Formula & Symmetry & Case & Theory & Surface energy per unit area [J/m^2] \\
\hline
Al$_3$C & No. 166 & (10$\bar{1}$4) slab & r2SCAN+rVV10 & 1.30 \\